DFT results

When undoped GaS (P63/mmc) is measured, the band gap is 2.4 eV (approximate). According to DD-RSH-CAM, neutral V<sub>S</sub> (site 3 of 3) in gallium monosulfide in C2/m (supercell of 36 atoms) has a computed widest gap near the Fermi level of 2.445 eV and a computed gap between filled and empty levels of 2.445 eV.
At the PBE0-1/3 level, neutral Ga<sub>As</sub> in Al1 As1 Ga1 P1 in Pmm2 (supercell of 32 atoms) (remark: doubtful) shows a computed widest gap near the Fermi level of 0.389 eV, a net spin moment of the cell of 0.500 μB and a largest spin moment on one atom of 0.097 μB.